[PBE0-D3(BJ)//ωB97X-D3(BJ)] gas-phase dissociative electron attachment e⁻ + SiH(NsBu2) → SiH⁻ + NsBu2 (remark: not checked against measurements): thermochemical reaction threshold ΔE(0 K) = 2.51 eV
[PBE0-D3(BJ)//ωB97X-D3(BJ)] MoClBr⁻ + O dissociation channel of electron attachment to an isolated MoOClBr molecule (remark: not checked against measurements): thermochemical reaction threshold ΔE(0 K) = 3.94 eV
[r2SCAN-D4//ωB97X-D3(BJ)] gas-phase EI fragmentation MgClBr + e⁻ → [MgCl]⁺ + Br + 2e⁻ (remark: not checked against measurements): thermochemical reaction threshold ΔE(0 K) = 11.88 eV
[PBE0-D3(BJ)//ωB97X-D3(BJ)] electron-induced dipolar dissociation of gaseous HfH3Cl into Cl⁻ and HfH3⁺ (remark: not checked against measurements): thermochemical reaction threshold ΔE(0 K) = 9.37 eV